Calculated properties

Task: estimate the rev-vdW-DF2 result for the reaction Rh(EtCp)(cod)* → Rh(EtCp)* + cod* on Rh(111) precovered with 10.2 H per nm² (1.57 nm² cell, cod: 1,5-cyclooctadiene) (remark: DFT didn't follow the whole path).
Answer: transition-state Rh–C bond length for the bond being broken 2.23 angstrom, abs(ν_imag) at the TS, rigid slab 179 cm^-1, Bader charge on the adsorbate in the transition state (net) 0.35 e and E_ZPE(TS) − E_ZPE(IS) -0.16 eV